First-principles data

According to HSE, MgGa2O4 (space group R3m) has a calculated band gap Eg of 4.35 eV.
According to LDA, C5Cl3MnO5Sn (space group P2_1/c) (-2% biaxial strain in the (001) plane) has a conduction-band effective mass of 1.58 m_e.
According to LDA, gamma-Ca2SiO4 (space group Pnma) (remark: doubtful: it includes the strain energy of another functional's geometry) has a ΔEf of -3.56 eV/atom. Measurements on it find a formation enthalpy of -539 kcal/mol, or -3.339 eV/atom (γ, single crystal, 298 K).
According to HSE, Cu2B2S3Se (space group Pc) (-3% uniaxial strain along [100]) has an absorption edge at α = 10 μm⁻¹ of 3.716 eV, an optical reflectance for 589 nm light of 23.46 %, an optical constant n at 589 nm of 2.879, an imaginary part of the refractive index at 589 nm of 0.000, an optical constant n at 193 nm of 2.165 and an imaginary part of the refractive index at 193 nm of 1.536.
At the sX-LDA level, Rb2ZnSnTe4 (space group I-42m) (-1.5% uniaxial strain along [001], other dimensions held) shows a calculated band gap Eg of 1.25 eV.
At the AM05 level, AgAuCdSiS4 (space group I-4) (remark: doubtful: it includes the strain energy of another functional's geometry) shows a ΔEf of -0.33 eV/atom.
According to rMS-RPBEl, Ti3Co4Pt (space group R-3m) has a mean density of states in a window of roughly ±0.2 eV centred on EF of 0.719 states/eV per atom.
At the r2SCAN+rVV10 level, Bi2SnGeSb2Te8 (space group Pm) shows a ρ_calc of 6.808 g/cm^3, a mean nearest-neighbour (NN) spacing of 3.021 angstrom, a unit-cell edge length a of 7.537 angstrom, a b lattice parameter of 4.342 angstrom, a c of 14.18 angstrom and an interaxial angle β in the conventional cell of 100.1 °.